- Al-doped rutile TiO2 with 1 Al replacing Ti and 1 interstitial H per 16 formula units, lowest arrangement found, stress-free, space group P1, the ideal rutile cell's axes a ≤ b: LDA (remark: not checked against measurements; the rutile cell can't hold a distortion that may lower it; undoped rutile TiO2 comes out much too soft; includes local shifts around the defects) mean polar displacement Δ_Ti along a 0.028 Å, average Ti polar off-centering along b 0.004 Å, mean polar off-centring of titanium along the c axis 0.002 Å, P_ion (formal charges) 5.1 μC cm⁻²
- the Σ37 (743)[-111] symmetric tilt grain boundary in bcc W: PBEsol + Landauer transport (remark: the same calculation in r2SCAN missed its lab check; may depend on the cell's size) RA product 1.11 fΩ m², electron reflection coefficient R (mean) 50.5 %, G/A (Landauer) 0.4553 ×10¹⁵ S/m²
- 2H-WS2, H_i, 2H polytype, at the measured lattice, charge -1, Cs symmetry, local vibrational mode: the 3rd highest of 4, a bend or wag of H across its bond to S: RPBE harm. freq. 667 cm^-1
- the aqueous conversion of [CeF(OH)(H2O)5]⁺ (distorted capped trigonal prismatic, doublet) to [CeF(OH)(H2O)3]⁺ (trigonal bipyramidal, doublet), balanced by liquid water: PBE0-D3(BJ)/SMD//B3LYP-D4 with no outer waters (remark: not checked against measurements) standard Gibbs energy difference (products − reactants) at 25 °C -13.7 kJ mol⁻¹